{"formula": "the gas-phase ligand exchange Ti(N(CH3)2)3Cp + AlCl3 → Ti(N(CH3)2)2CpCl + Al(N(CH3)2)Cl2", "xc": "ωB97M-V//ωB97X-D3(BJ)", "remark": "not checked against measurements", "reaction enthalpy at 298 K [kJ/mol]": -55.3, "Gibbs energy of reaction at 100 °C and 1 bar [kJ/mol]": -56.6, "Gibbs energy of reaction at 200 °C and 1 bar [kJ/mol]": -57.1, "Gibbs energy of reaction at 300 °C and 1 bar [kJ/mol]": -57.7, "Gibbs energy of reaction at 400 °C and 1 bar [kJ/mol]": -58.3}
{"formula": "amorphous In-Zn oxide (In:Zn = 5:1)", "case": "O atom (neighbours Zn at 1.99 Å (which has 4 O), In at 2.11 Å (6 O), In at 2.12 Å (5 O); 3.23 Å from the defect) at an O vacancy (charge 0; the missing O was bonded to 3 In and 1 Zn; nearest metals In at 2.0 Å, In at 2.2 Å, In at 2.5 Å, Zn at 3.3 Å and In at 3.5 Å), 1 eV broadening, energy scale calibrated to ZnO's measured peak", "xc": "r²SCAN with a full core hole", "remark": "such values missed their lab check; a learned potential made the glass; it may ionize in a larger cell", "onset of the O K-edge absorption (where the cross-section reaches 0.25 Mb) [eV]": 531.11, "centroid of the O K-edge absorption (over 528 to 548 eV) [eV]": 538.37, "peak energy of the O K-edge absorption (1st of 4 peaks) [eV]": 532.7, "peak energy of the O K-edge absorption (2nd of 4 peaks) [eV]": 538.4, "peak energy of the O K-edge absorption (3rd of 4 peaks) [eV]": 542.3, "peak energy of the O K-edge absorption (4th of 4 peaks) [eV]": 544.8}